Simulation summary

When a free-standing 4.28 nm thick (010) film of titanium disilicide in #63 (31 atomic layers, both faces Si-terminated and cut 1.99 Å above the next Ti layer, 300 K, current along [001]) is calculated with r²SCAN (remark: not checked against measurements), the ballistic conductance per width is 22.8 G₀/nm, the ballistic conductance per cross-sectional area is 0.413 ×10¹⁵ S/m², the ratio to the bulk's ballistic conductance per area is 1.10 and the ratio to the bulk's conductivity (at the same constant relaxation time) is 0.997.